Formula	Symmetry	Case	Functional	Remark	Result
α-Al2O3	-	C-for-Al substitution, charge +1	r2SCAN meta-GGA	-	avg. Bader charge (3 O sites, 1.3 Å from defect center) -1.38 e; avg. Bader charge (3 O sites, 2.7 Å from defect center) -1.67 e; avg. Bader charge (3 O sites, 2.8 Å from defect center) -1.64 e; avg. Bader charge (3 Al sites, 2.9 Å from defect center) 2.51 e; avg. Bader charge (2 Al sites, 3.1 Å from defect center) 2.50 e; avg. Bader charge (2 O sites, 3.1 Å from defect center) -1.67 e
(101)-oriented α-cristobalite SiO2 with surface concentrations of 2.4 × 10¹⁴ OSi(CH3)3/cm² and 2.4 × 10¹⁴ OH/cm²	-	O atom (in C5H8O2; bonded to H and C; donating an H bond to O) of reacted acetylacetone (enol) (turned into C6H11O2 (with CH3 from the slab, on Si)), coverage 0.61 per nm²	r2SCAN on r2SCAN+rVV10 geometries	one of several forms of this termination; other products may be lower	ground-state partial charge on O from Bader analysis -1.25 e; final-state Bader charge of O, including the core-hole charge -0.77 e; Bader electrons gained by the adsorbate upon core-hole creation (overestimates the charge transfer) 0.16
hydroxylated (-111) surface of monoclinic HfO2 with 2.3 terminal and 2.3 bridging OH groups per nm²	-	surface O atom (bonded to 2 Hf, and to C of the adsorbate; 0.7 Å below the adsorbate-free surface's top heavy atom) beside intact adsorbed W(CO)6, coverage 0.76 per nm²	r2SCAN on r2SCAN+rVV10 geometries	a bond of the surface opens	ground-state partial charge on O from Bader analysis -1.30 e; final-state Bader charge of O, including the core-hole charge -0.78 e
HfZrO4	Pc	Si on Hf's site next to Si on Hf's site, polar orthorhombic phase, Hf and Zr in alternate (001) planes, charge 0, atom: O with 1 Si at 1.71 Å and 2 Zr at 2.07 to 2.23 Å, 1.7 Å from the defect	r2SCAN meta-GGA	-	ground-state q_Bader(O) -1.43 e; Δq_Bader(O) relative to the pristine bulk -0.09 e
ZnGaInO4	P2/m	pair made of the F interstitial and a Sn-for-Ga substitution, Ga and Zn ordered in rows, charge 0, atom: O with 1 Ga at 1.91 Å, 2 Zn at 2.04 to 2.05 Å and 1 Sn at 2.14 Å, 2.1 Å from the defect	r2SCAN meta-GGA	-	ground-state q_Bader(O) -1.30 e; Δq_Bader(O) relative to the pristine bulk 0.00 e
hydroxylated monoclinic ZrO2 (-111) facet with 4.5 μ-OH groups per nm²	-	O atom (in C9H17N2O3Zr; bonded to O and C; one of 2 alike) of the adsorbed product of the step O-Zr(C5H5)(NMe2)2* + O3 → O-Zr(NMe2)2(C5H5O3)* (earlier: ZrCp(NMe2)3 binds at O-H and loses NMe2 as HNMe2), coverage 0.75 per nm²	r2SCAN on r2SCAN+rVV10 geometries	the product may have lower forms; less sure, as electrons probably drifted into a level that the hole pulls down	final-state Bader charge of O, including the core-hole charge -0.29 e; Bader electrons gained by the adsorbate upon core-hole creation (overestimates the charge transfer) 0.16